First-principles data

O₁₂Sr₃Ta₂Ti₂ in R32 was studied in HSE06, where its theoretical energy band gap equals 3.54 eV.
O₁₆PbSi₄Zr₃ in P-4m2 was studied in HSE06, where its theoretical energy band gap equals 3.44 eV.